First-principles data

| formula | symmetry | functional | hole mass (along c) [m_e] | hole mass (along a) [m_e] |
|---|---|---|---|---|
| barium calcium aluminum oxide BaCaAl<sub>4</sub>O<sub>8</sub> | Imm2 | r2SCAN meta-GGA | 2.1 | 32 |